First-principles data

At the r2SCAN level, a neutral K interstitial in CsKSiH6 [F-43m] (72-atom cell) (remark: doubtful: the moment doesn't fit the electron count, so bands are partly filled on this k-mesh) shows a total magnetic moment per cell of 0.750 Bohr magnetons and a maximum local spin moment of 0.008 Bohr magnetons. At the optB86b-vdW level, a zinc-on-chromium substitution in cubic NaCaCrH6 [F-43m] (on 1 of 4 sublattice sites) shows a total magnetic moment per cell of 10 Bohr magnetons and a maximum local spin moment of 2.776 Bohr magnetons.